RuCs$_{2}$O$_{2}$Cl$_{4}$(100) surface (I4/mmm, No. 139), 14.5 Å slab by r2SCAN meta-GGA -> specific surface energy 0.1 J m⁻²